DFT results

At the HSE06 hybrid DFT level, the vacancy–Hf complex (V_{Al}–Hf_{Al}) in alpha-aluminium oxide (space group R-3c, rhombohedral) (charge +2, spin 2, about C1 symmetry, nucleus: Al with 6 O at 1.82 to 1.95 Å, 1.95 Å from the atom with the most spin, mean of 2 alike) (remark: the ground state is unsure; the isotropic part lacks core polarization) shows a principal ²⁷Al hyperfine value (smallest in size) of -8.46 MHz, a principal ²⁷Al hyperfine value (middle in size) of -8.73 MHz and a principal ²⁷Al hyperfine value (largest in size) of -9.64 MHz.
At the HSE06 hybrid DFT level, Ge at the Cd position (Ge_{Cd}) in CdTe (cadmium telluride) (net spin 1 μB at charge +1 and 0 μB at charge 0) shows a mass-weighted displacement ΔQ between the charge states (+1/0) of 3.76 amu^½ Å and a largest displacement of an atom between the charge states (+1/0) of 0.13 Å.
According to r2SCAN meta-GGA, an O atom (bonded to 3 Ga; 3.93 Å from the defect) at an O vacancy holding two H (charge +2; as one H on metal and a hydroxyl; the missing O was bonded to 3 Ga; nearest metals Ga at 1.7 Å, Ga at 2.1 Å, Ga at 2.9 Å, Ga at 3.3 Å and Ga at 3.4 Å) in amorphous Ga2O3 (remark: such values missed their lab check; a learned potential made the glass) has a quadrupole coupling C_Q of ¹⁷O of 5.81 MHz and a field-gradient asymmetry η of 0.29.
According to r2SCAN meta-GGA, Mg on C's site next to N on C's site in C (space group Fd-3m) (charge -1, C3v symmetry) has a mean distance from N to 3 C neighbours (for the defect's N) of 1.482 Å and a net spin moment of 0 μB.